Crystal  System  Functional  Remark  Core-level C 1s binding energy (from the vacuum level of the adsorbate-free surface, calibrated to one measured line) [eV]
HfO2(-111) (monoclinic, clean surface)  C atom (bonded to 3 H and Si; one of 3 alike) of intact adsorbed SiMe3(OMe), areal coverage of 0.76 per square nanometer  r2SCAN ΔSCF on r2SCAN+rVV10 geometries  its lab check passed, but had no case like this  290.17